Computed values

monoclinic Cu₂Nb₈O₂₁ [C2/m], germanium dopant on an oxygen site (Ge_O) (site 3 of 8), 1 in every 21 substituted / GGA-PBEsol / ΔE_sub 7.7 eV